DFT-r2SCAN gives ordered NiAlGe$_{0.5}$Si$_{0.5}$ (Pnma) an enthalpy of formation of -0.5 eV/atom.